Calculations on tetragonal Zn2PI (space group I-42d) with r²SCAN yield an ε∞ of 6.54. Calculations on orthorhombic InCaBr3 (space group Cmcm) with r²SCAN yield an ε∞ of 3.92, a lowest optical phonon frequency of 18 cm-1 and a highest vibrational frequency of 243 cm-1. With r²SCAN, we obtain for Te2SeO7 (space group Pnma) an ε∞ of 3.88. Calculations on cubic TlKCl2 (space group Fm-3m) with r²SCAN yield an ε∞ of 3.54, a frequency of the lowest-lying optic mode at the zone centre of 60 cm-1, a highest Γ-point phonon frequency including LO–TO splitting of 184 cm-1 and a mean infrared-active phonon frequency of 67 cm-1. Calculations on triclinic SnHf2Rb2O7 (space group P-1) with r²SCAN yield an ε∞ of 3.16, a frequency of the lowest-lying optic mode at the zone centre of 38 cm-1 and a highest Γ-point phonon frequency including LO–TO splitting of 662 cm-1. With r²SCAN, we obtain for cubic TaNa7As4 (space group P-43m) an ε∞ of 5.69. Calculations on tetragonal ThLuO3Br (space group P4/nmm) with r²SCAN yield an ε∞ of 4.29. With r²SCAN, we obtain for 2H-WSe2 an ε∞ of 11.73. Calculations on monoclinic LiVO3 (space group C2/c) with r²SCAN yield an ε∞ of 3.66, a frequency of the lowest-lying optic mode at the zone centre of -36 cm-1 and a highest Γ-point phonon frequency including LO–TO splitting of 1042 cm-1. With HSE06, we obtain for monoclinic ScCN2F (space group C2/m) an ε∞ of 3.17, a frequency of the lowest-lying optic mode at the zone centre of 98 cm-1 and a highest Γ-point phonon frequency including LO–TO splitting of 2295 cm-1. Calculations on orthorhombic ZrAgCsS3 (space group Cmcm) with r²SCAN yield an ε∞ of 6.57, a frequency of the lowest-lying optic mode at the zone centre of -94 cm-1 and a highest Γ-point phonon frequency including LO–TO splitting of 315 cm-1. With r²SCAN, we obtain for orthorhombic Be2K3F7 (space group C222_1) an ε∞ of 1.85. With HSE06, we obtain for tetragonal TaInSr2O6 (space group I4/m) an ε∞ of 3.92, a frequency of the lowest-lying optic mode at the zone centre of -78 cm-1 and a highest Γ-point phonon frequency including LO–TO splitting of 841 cm-1. With r²SCAN, we obtain for PbBiVO5 (space group C2/m) an ε∞ of 5.19, a frequency of the lowest-lying optic mode at the zone centre of 13 cm-1 and a highest Γ-point phonon frequency including LO–TO splitting of 913 cm-1. Calculations on cubic ordered Na0.75Li2.25As (space group Pm-3m) with r²SCAN yield an ε∞ of 6.95, a frequency of the lowest-lying optic mode at the zone centre of 37 cm-1, a highest Γ-point phonon frequency including LO–TO splitting of 425 cm-1 and a mean infrared-active phonon frequency of 41 cm-1. With r²SCAN, we obtain for rhombohedral Na2SbAsF12 (space group R-3) an ε∞ of 1.86, a frequency of the lowest-lying optic mode at the zone centre of 62 cm-1 and a highest Γ-point phonon frequency including LO–TO splitting of 741 cm-1. With r²SCAN, we obtain for cubic RbAt (space group Fm-3m) an ε∞ of 2.98. Calculations on cubic AlBaNaH6 (space group F-43m) with r²SCAN yield an ε∞ of 3.63, a frequency of the lowest-lying optic mode at the zone centre of 90 cm-1, a highest Γ-point phonon frequency including LO–TO splitting of 1546 cm-1 and a mean infrared-active phonon frequency of 126 cm-1. With r²SCAN, we obtain for monoclinic PbLi2O3 (space group C2/c) an ε∞ of 4.85, a lowest optical phonon frequency of 80 cm-1, a highest Γ-point phonon frequency including LO–TO splitting of 682 cm-1 and an in-phase vibration frequency of Li and its periodic replicas of 308 cm-1. With r²SCAN, we obtain for orthorhombic ZrNBr (space group Pmmn) an ε∞ of 5.27. With r²SCAN, we obtain for Rb3Nb3O6(BO3)2 (space group P31m) an ε∞ of 4.09, a frequency of the lowest-lying optic mode at the zone centre of 81 cm-1 and a highest Γ-point phonon frequency including LO–TO splitting of 1372 cm-1. With r²SCAN, we obtain for orthorhombic AlBaH5 (space group Pna2_1) an ε∞ of 4.33, a frequency of the lowest-lying optic mode at the zone centre of 55 cm-1 and a highest Γ-point phonon frequency including LO–TO splitting of 1750 cm-1. Calculations on half-Heusler BiMgLi (space group F-43m) with r²SCAN yield an ε∞ of 9.76. Calculations on rhombohedral Sr3LiSbO6 (space group R-3c) with r²SCAN yield an ε∞ of 3.41, a frequency of the lowest-lying optic mode at the zone centre of 101 cm-1 and a highest Γ-point phonon frequency including LO–TO splitting of 678 cm-1.